With GGA-PBEsol, we obtain for Mg2Ni4AsP3 in Amm2 (+5.4% shear strain between [100] and [001]) (remark: without LO-TO splitting) a top zone-centre optical mode of 491 1/cm. With r²SCAN, we obtain for Cs4AuBr3 in No. 65 a formation energy of -1.66 eV/atom. Calculations on Ti2GaN MAX phase with r2SCAN+SOC yield a calculated bandgap energy of 0.00 eV. With rev-vdW-DF2, we obtain for LuZrN2 in No. 166 a V/N of 12.5 Å^3/atom.